{"compound": "BaPtO3", "space_group": "Cmcm", "method": "MACE-MPA-0+D3(BJ) (machine-learned potential)", "formation energy from the elements [eV/atom]": -1.59}
{"compound": "Co6ZnGe", "space_group": "P4/mmm", "system": "spins ferromagnetic", "method": "DFT (r2SCAN)", "formation energy from the elements [eV/atom]": -0.02}
{"compound": "Sc2Ru6C", "space_group": "Fm-3m", "method": "DFT (LDA)", "formation energy from the elements [eV/atom]": -0.19}
{"compound": "InYAl", "space_group": "P-62m", "method": "DFT (r2SCAN)", "formation energy from the elements [eV/atom]": -0.49}
{"compound": "Ta3Nb3W4Mo4", "space_group": "Cmmm", "method": "SOGGA", "remark": "doubtful: it includes the strain energy of another functional's geometry", "formation energy from the elements [eV/atom]": -0.06}
{"compound": "WMoRuCu", "space_group": "Pmm2", "method": "RPA@r²SCAN", "formation energy from the elements [eV/atom]": 0.19}
{"compound": "Si4AsN3O2", "space_group": "Cc", "system": "P1 order with 31% unlike pairs", "method": "DFT (LDA)", "remark": "doubtful: it includes the strain energy of another functional's geometry", "formation energy from the elements [eV/atom]": -1.51}
{"compound": "SrTaO3", "space_group": "I4/mcm", "method": "WC", "remark": "doubtful: it includes the strain energy of another functional's geometry", "formation energy from the elements [eV/atom]": -3.12}
{"compound": "Pb2HFBr2", "space_group": "P-4m2", "method": "DFT-PBEsol", "remark": "doubtful: it relaxed to a cell whose proportions differ from the given one's by over 8%", "formation energy from the elements [eV/atom]": -1.04}
{"compound": "MnIrCoAl", "space_group": "P4222", "method": "DFT (r2SCAN)", "formation energy from the elements [eV/atom]": -0.56}
{"compound": "IrPd3Ge2Si2", "space_group": "P4mm", "method": "DFT (LDA)", "remark": "doubtful: it includes the strain energy of another functional's geometry", "formation energy from the elements [eV/atom]": -0.51}
{"compound": "Ir2ZnAl", "space_group": "P42/mmc", "method": "GAM", "formation energy from the elements [eV/atom]": -0.59}
{"compound": "Zr2PtS6", "space_group": "P-3m1", "method": "revTPSS", "remark": "doubtful: it includes the strain energy of another functional's geometry", "formation energy from the elements [eV/atom]": -1.15}
{"compound": "ScLaRu2O6", "space_group": "C2/m", "method": "DFT-PBEsol", "formation energy from the elements [eV/atom]": -1.88}
{"compound": "Sr2PdLiAs2", "space_group": "Pmmn", "method": "DFT (r2SCAN)", "remark": "doubtful: it includes the strain energy of another functional's geometry", "formation energy from the elements [eV/atom]": -1.10}
{"compound": "TiPtSi", "space_group": "P-62m", "method": "rev-vdW-DF2", "remark": "doubtful: it includes the strain energy of another functional's geometry", "formation energy from the elements [eV/atom]": -0.96}
{"compound": "Ag2SnSe3", "space_group": "Cmc21", "method": "MACE-MPA-0 (machine-learned potential)", "formation energy from the elements [eV/atom]": -0.25}
{"compound": "Fe2CoPt3", "space_group": "P2/m", "method": "PET-OMat-S (machine-learned potential)", "formation energy from the elements [eV/atom]": -0.20}
{"compound": "SbGa3P2As2", "space_group": "R3m", "method": "PET-OMAD-S (machine-learned potential)", "formation energy from the elements [eV/atom]": -0.13}
{"compound": "Zn2GaAl", "space_group": "C2/m", "method": "DFT (LDA)", "remark": "doubtful: it includes the strain energy of another functional's geometry", "formation energy from the elements [eV/atom]": 0.04}
{"compound": "CaNi3CuB", "space_group": "P6/mmm", "method": "SevenNet-0 (machine-learned potential)", "formation energy from the elements [eV/atom]": -0.34}
{"compound": "Ba4Ir2AuZn", "space_group": "P-6m2", "method": "DFT-PBEsol", "formation energy from the elements [eV/atom]": -0.24}
{"compound": "TiMnCo4", "space_group": "F-43m", "method": "DFT (LDA)", "remark": "doubtful: it includes the strain energy of another functional's geometry", "formation energy from the elements [eV/atom]": -0.08}
{"compound": "V3Rh2", "space_group": "C2/c", "method": "r²SCAN+rVV10", "formation energy from the elements [eV/atom]": -0.24}
{"compound": "YGaI", "space_group": "P-3m1", "method": "DFT (r2SCAN)", "remark": "doubtful: it includes the strain energy of another functional's geometry", "formation energy from the elements [eV/atom]": -1.31}
{"compound": "RbKTe5", "space_group": "Cm", "method": "DFT (LDA)", "remark": "doubtful: it includes the strain energy of another functional's geometry", "formation energy from the elements [eV/atom]": -0.52}
{"compound": "HgPb4Se5", "space_group": "R-3m", "method": "hybrid DFT (HSE06)", "formation energy from the elements [eV/atom]": -0.50}
{"compound": "HfMo2Si3C6", "space_group": "P3m1", "method": "DFT (r2SCAN)", "formation energy from the elements [eV/atom]": -0.01}
{"compound": "Cu3Au-type NbIr3", "method": "TM", "formation energy from the elements [eV/atom]": -0.62}
{"compound": "TaGe2", "space_group": "Pnma", "method": "optB88-vdW", "remark": "doubtful: it includes the strain energy of another functional's geometry", "formation energy from the elements [eV/atom]": -0.02}
{"compound": "ZnTaNbSb3", "space_group": "I212121", "method": "DFT-PBEsol", "formation energy from the elements [eV/atom]": -0.21}
{"compound": "MgCdO2", "space_group": "P4/nmm", "method": "DFT (LDA)", "formation energy from the elements [eV/atom]": -2.11}